DFT results

## Y₃IrNi₂Al₃ [No. 157], neutral Ni_Y, 27-site supercell
r2SCAN meta-GGA results
avg. 1NN radial relaxation around the defect (+ outward, − inward): -0.141 Å
greatest distance moved by any host atom: 0.547 Å

## Ga₄Al₃As₆Sb [No. 8], neutral V_Al (site 1 of 3), 56-site supercell
r2SCAN meta-GGA results
avg. 1NN radial relaxation around the defect (+ outward, − inward): -0.172 Å
greatest distance moved by any host atom: 0.383 Å

## SrNi₂Si₂ [No. 139], neutral V_Sr, 25-site supercell
r2SCAN meta-GGA results
avg. 1NN radial relaxation around the defect (+ outward, − inward): 0.002 Å
greatest distance moved by any host atom: 0.162 Å

## MgSc2Al9 [P4/mmm], neutral Sc-on-Mg antisite, 48-atom cell
r2SCAN meta-GGA results
avg. 1NN radial relaxation around the defect (+ outward, − inward): 0.006 Å
greatest distance moved by any host atom: 0.022 Å

## CsSiTe3 [Cc], neutral Si vacancy (site 1 of 2), 40-atom cell
r2SCAN meta-GGA results
avg. 1NN radial relaxation around the defect (+ outward, − inward): -0.337 Å
greatest distance moved by any host atom: 1.098 Å

## TiNiGe [P4/nmm], neutral Ti-on-Ni antisite, 24-atom cell
r2SCAN meta-GGA results
avg. 1NN radial relaxation around the defect (+ outward, − inward): 0.052 Å
greatest distance moved by any host atom: 0.127 Å

## Pd₂NiTe₆ [No. 162], neutral V_Te, 27-site supercell
r2SCAN meta-GGA results
avg. 1NN radial relaxation around the defect (+ outward, − inward): 0.131 Å
greatest distance moved by any host atom: 0.268 Å

## Nb₆PtGe [No. 200], neutral V_Ge, 32-site supercell
r2SCAN meta-GGA results
avg. 1NN radial relaxation around the defect (+ outward, − inward): 0.083 Å
greatest distance moved by any host atom: 0.097 Å

## Sr₂IrAuIn₄ [No. 38], neutral In_Au, 32-site supercell
r2SCAN meta-GGA results
avg. 1NN radial relaxation around the defect (+ outward, − inward): 0.090 Å
greatest distance moved by any host atom: 0.123 Å

## Ba2CoReO6 [Fm-3m], neutral O vacancy, 40-atom cell
r2SCAN meta-GGA results
remark: not the ground state; doubtful
avg. 1NN radial relaxation around the defect (+ outward, − inward): -0.002 Å
greatest distance moved by any host atom: 0.083 Å

## SrPtZn [No. 129], neutral V_Pt, 24-site supercell
r2SCAN meta-GGA results
avg. 1NN radial relaxation around the defect (+ outward, − inward): 0.062 Å
greatest distance moved by any host atom: 0.139 Å

## Ba₂Mg₂Sb₂O [No. 194], neutral V_Mg, 42-site supercell
r2SCAN meta-GGA results
avg. 1NN radial relaxation around the defect (+ outward, − inward): 0.309 Å
greatest distance moved by any host atom: 0.309 Å

## MgCd₆S₃Te₄ [No. 160], neutral Te_S (site 1 of 3), 42-site supercell
r2SCAN meta-GGA results
avg. 1NN radial relaxation around the defect (+ outward, − inward): 0.219 Å
greatest distance moved by any host atom: 0.270 Å

## LaScO₃ [No. 11], neutral La_Sc, 30-site supercell
HSE06 hybrid DFT results
avg. 1NN radial relaxation around the defect (+ outward, − inward): 0.126 Å
greatest distance moved by any host atom: 0.447 Å

## LaCu₂BiO₂Te₂ [No. 99], neutral V_O, 32-site supercell
r2SCAN meta-GGA results
avg. 1NN radial relaxation around the defect (+ outward, − inward): -0.028 Å
greatest distance moved by any host atom: 0.587 Å

## MgHgS₂ [No. 26], neutral V_S (site 2 of 2), 32-site supercell
r2SCAN meta-GGA results
avg. 1NN radial relaxation around the defect (+ outward, − inward): -0.237 Å
greatest distance moved by any host atom: 0.801 Å

## TiClI₂ [No. 63], neutral V_I, 32-site supercell
r2SCAN+D3(BJ) results
avg. 1NN radial relaxation around the defect (+ outward, − inward): 0.308 Å
greatest distance moved by any host atom: 0.546 Å

## Yb₂RuH₆ [No. 225], neutral V_Yb, 36-site supercell
r2SCAN meta-GGA results
avg. 1NN radial relaxation around the defect (+ outward, − inward): 0.138 Å
greatest distance moved by any host atom: 0.142 Å

## Cd₃Hg₃S₅Se [No. 1], neutral V_Cd (site 2 of 3), 36-site supercell
r2SCAN meta-GGA results
avg. 1NN radial relaxation around the defect (+ outward, − inward): -0.217 Å
greatest distance moved by any host atom: 0.303 Å

## Pb3CdSn2Se6 [P1], neutral Se vacancy (next to 2 Cd, 2 Pb and 2 Sn), 24-atom cell
HSE06 hybrid DFT results
avg. 1NN radial relaxation around the defect (+ outward, − inward): -0.155 Å
greatest distance moved by any host atom: 1.198 Å

## Sr2TiTaO6 [Fm-3m], neutral Sr-on-Ti antisite, 40-atom cell
r2SCAN meta-GGA results
avg. 1NN radial relaxation around the defect (+ outward, − inward): 0.150 Å
greatest distance moved by any host atom: 0.150 Å

## Mn₃FeAl₄ [No. 123], neutral V_Mn (next to 8 Al and 6 Mn), 32-site supercell
DFT (PBEsol) results
avg. 1NN radial relaxation around the defect (+ outward, − inward): -0.032 Å
greatest distance moved by any host atom: 0.067 Å

## Ti₄VPd₃ [No. 123], neutral v_Ti (next to 8 Pd and 4 Ti), 32-site supercell
DFT (PBEsol) results
avg. 1NN radial relaxation around the defect (+ outward, − inward): -0.064 Å
greatest distance moved by any host atom: 0.139 Å

## Pt2Cu [P-1], neutral Cu vacancy (next to 2 Cu and 10 Pt), 36-atom cell
r2SCAN meta-GGA results
avg. 1NN radial relaxation around the defect (+ outward, − inward): -0.021 Å
greatest distance moved by any host atom: 0.031 Å

## TeSe5 [C2], neutral Te vacancy, 36-atom cell
DFT (PBEsol) results
avg. 1NN radial relaxation around the defect (+ outward, − inward): -0.177 Å
greatest distance moved by any host atom: 0.188 Å

## TaWSi [Pnma], neutral Si vacancy, 24-atom cell
r2SCAN meta-GGA results
avg. 1NN radial relaxation around the defect (+ outward, − inward): -0.062 Å
greatest distance moved by any host atom: 0.111 Å

## BaCaCu₂Si₂ [No. 164], neutral V_Ca, 24-site supercell
DFT (PBEsol) results
avg. 1NN radial relaxation around the defect (+ outward, − inward): -0.011 Å
greatest distance moved by any host atom: 0.040 Å

## Sc3IrO7 [C2221], neutral O vacancy (site 4 of 5), 44-atom cell
r2SCAN meta-GGA results
remark: not the ground state
avg. 1NN radial relaxation around the defect (+ outward, − inward): 0.136 Å
greatest distance moved by any host atom: 0.463 Å

## RbSbTe₂ [No. 166], neutral V_Te, 28-site supercell
r2SCAN meta-GGA results
avg. 1NN radial relaxation around the defect (+ outward, − inward): -0.097 Å
greatest distance moved by any host atom: 0.480 Å

## Y₃Ni₈Ag [No. 8], neutral Y_Ni (site 2 of 4), 36-site supercell
r2SCAN meta-GGA results
avg. 1NN radial relaxation around the defect (+ outward, − inward): 0.089 Å
greatest distance moved by any host atom: 0.174 Å

## NaAgIn2Te4 [I-4], neutral Ag-on-In antisite (site 2 of 2), 32-atom cell
r2SCAN meta-GGA results
avg. 1NN radial relaxation around the defect (+ outward, − inward): -0.045 Å
greatest distance moved by any host atom: 0.080 Å

## CaMg₂Zn₉ [No. 12], neutral Ca_Mg, 36-site supercell
r2SCAN meta-GGA results
avg. 1NN radial relaxation around the defect (+ outward, − inward): 0.031 Å
greatest distance moved by any host atom: 0.053 Å